Calculated properties

## bare θ-TaN(0001), ending in Ta, surface Ta atom (bonded to 3 N, and to 2 O and C of the adsorbate; 0.1 Å above the adsorbate-free surface's top heavy atom) beside reacted HCOOH (split into CH2O (on Ta) and O (on Ta)), surface coverage 1.12 nm⁻²
RPBE ΔSCF on r2SCAN+rVV10 geometries results
remark: its lab check passed, but had no case like this; the surface is metastable, as it has a lower form; its calibration, in a metal, may not carry over; other products may be lower
Ta 4f7/2 core-level binding energy (CLBE, Fermi-level reference, aligned to one measured peak): 23.22 eV

## bare Ta(110) surface, surface Ta atom (bonded to 10 Ta, and to 2 C and Mo of the adsorbate; level with the adsorbate-free surface's top heavy atom) beside the adsorbed product of the step Mo(CO)6 → Mo(CO)5* + CO*, surface coverage 0.81 nm⁻²
r2SCAN ΔSCF on r2SCAN+rVV10 geometries results
remark: its lab check passed, but had no case like this; the product may have lower forms
Ta 4f7/2 core-level binding energy (CLBE, Fermi-level reference, aligned to one measured peak): 22.10 eV
tantalum 4f7/2 core-electron binding energy shift (ΔCEBE) from the same level in the substrate: 0.54 eV
initial-state Ta 4f7/2 chemical shift referenced to the substrate signal: 0.36 eV
Ta 4f7/2 core-level shift from the substrate line (final-state part only): 0.18 eV